First-principles data

gallium phosphide (GaP), Si-N pair (Si_Ga–N_P), charge 0, spin 1/2, about Cs symmetry, nucleus: N with 1 Si at 1.83 Å and 3 Ga at 2.12 to 2.14 Å, part of the defect, 1.83 Å from the atom with the most spin by PBEsol on HSE06 geometries (remark: probably depends on the cell's size) → ¹⁴N Fermi contact hyperfine constant 177 MHz, ¹⁴N anisotropic hyperfine constant b (A∥ = a + 2b) 0.19 MHz, CQ(¹⁴N) 0.47 MHz, atomic spin population (Voronoi partitioning) 0.081 electrons
a-InZnO (In:Zn = 1:3), O atom (bonded to 1 In and 3 Zn; 3.74 Å from the defect) at an O vacancy (charge +2; the missing O was bonded to 2 In and 1 Zn; nearest metals In at 2.4 Å, In at 2.4 Å, Zn at 2.7 Å, Zn at 3.0 Å and Zn at 3.4 Å) by r²SCAN (remark: not checked against measurements; a learned potential made the glass; without the cell's charged background, about 0.2 eV higher per unit of positive charge; with the core hole its sign may differ) → initial-state contribution to the O 1s binding energy shift from the average over O atoms in the defect-free film 0.08 eV, initial-state oxygen 1s core-electron binding energy minus that of the same atom without the defect -0.14 eV